DFT results

Zr5NiBi3 (P63/mcm)
functional: r²SCAN+rVV10
crystal density: 9.77 g/cc
ΔE vs. competing phases: -49 meV per atom
energy of cohesion: 5.26 eV atom⁻¹
density of states at the Fermi level: 0.69 per eV per atom

TiReO5(CN) (Cm)
functional: r²SCAN+rVV10
crystal density: 4.31 g/cc
ΔE vs. competing phases: 467 meV per atom
energy of cohesion: 5.87 eV atom⁻¹
density of states at the Fermi level: 0.16 per eV per atom